Simulation summary

SrMgVF₆ in #163 by r²SCAN+U -> vibrational free energy (50 K) 50 meV/atom, vibrational free energy (100 K) 48 meV/atom, vibrational free energy (200 K) 36 meV/atom, vibrational free energy (298 K) 15 meV/atom, vibrational free energy (600 K) -88 meV/atom, vibrational free energy (1000 K) -282 meV/atom
Sc3RhO6 in R-3, at 300 K by r2SCAN meta-GGA -> lattice thermal conductivity 16 W/(m K), isotopically pure lattice thermal conductivity 16 W/(m K), lattice thermal conductivity in 100 nm grains 9.0 W/(m K), lattice thermal diffusivity 6.1 mm²/s, isochoric heat capacity 2.68 MJ/(m³ K), heat capacity weighted anharmonic linewidth percent of frequency 0.99